Computed values

non-polar orthorhombic (Pbcn) ZrO2 with Sc on 6.25% of the cation sites and Ta on 6.25% of the cation sites, stress-free, one quasi-random Zr28Sc2Ta2O64 cell
functional: HSE06 on r2SCAN+rVV10 geometries
remark: not checked against measurements
energy relative to the polar o-phase (Pca2_1): 26.9 meV per formula unit

tetragonal P42/nmc phase of HfO₂ in which yttrium replaces 6.25% of the cations, filling consecutive cation planes normal to the polar phase's b axis one at a time, and 1.56% of the oxygen atoms are removed for charge balance, stress-free, Hf30Y2O63 cell
functional: r2SCAN
remark: the same calculation in r2SCAN+rVV10 missed its lab check; the tetragonal cell is distorted, and is tetragonal only on average
energy relative to the polar o-phase (Pca2_1): 46.9 meV per formula unit

tetragonal ZrO₂ in P42/nmc with Y at 6.25% and Si at 3.12% of the cation sites and O vacancies at 1.56% of the O sites for charge neutrality, stress-free, one quasi-random Zr29Y2SiO63 cell
functional: r2SCAN+rVV10
remark: this method missed its lab check
energy relative to the polar o-phase (Pca2_1): -30.9 meV per formula unit

Hf₀.₅Zr₀.₅O₂ with the monoclinic P21/c structure and dual cation substitution by Al (12.5%) and Nb (12.5%), stress-free, one quasi-random Hf12Zr12Al4Nb4O64 cell
functional: HSE06 on r2SCAN+rVV10 geometries
remark: not checked against measurements
energy relative to the polar o-phase (Pca2_1): -63.6 meV per formula unit

tetragonal (P42/nmc) Hf0.5Zr0.5O2 with Ca on 6.25% of the cation sites and W on 6.25% of the cation sites, stress-free, one quasi-random Hf14Zr14Ca2W2O64 cell
functional: LDA
remark: the same calculation in r2SCAN+rVV10 missed its lab check; the tetragonal cell is distorted, and is tetragonal only on average
energy relative to the polar o-phase (Pca2_1): 6.5 meV per formula unit

tetragonal (P42/nmc) ZrO2 with Ga on 12.5% of the cation sites and Ta on 12.5% of the cation sites, stress-free, one quasi-random Zr24Ga4Ta4O64 cell
functional: r2SCAN+rVV10
remark: this method missed its lab check
energy relative to the polar o-phase (Pca2_1): -20.2 meV per formula unit

HfO₂ in the centrosymmetric orthorhombic Pbcn structure with yttrium and gadolinium substituting for 3.12% and 3.12% of the cations, respectively, and charge-balancing vacancies at 1.56% of the oxygen positions, stress-free, one quasi-random Hf30YGdO63 cell
functional: r2SCAN
remark: not checked against measurements
energy relative to the polar o-phase (Pca2_1): 47.5 meV per formula unit

tetragonal Hf₀.₅Zr₀.₅O₂ in P42/nmc with Al at 6.25% and Ge at 3.12% of the cation sites and O vacancies at 1.56% of the O sites for charge neutrality, stress-free, one quasi-random Zr15Hf14Al2GeO63 cell
functional: PBEsol
remark: the same calculation in r2SCAN+rVV10 missed its lab check; the tetragonal cell is distorted, and is tetragonal only on average
energy relative to the polar o-phase (Pca2_1): -16.8 meV per formula unit